DFT results

Within DFT-PBEsol, tetragonal YZnRhGe$_2$(100) surface [I$\bar{4}$m2, no. 119] (film 4.0 angstroms in thickness) is found to have a D(E) averaged from about 0.2 eV below to about 0.2 eV above E$_F$ of 0.518 states/eV per atom.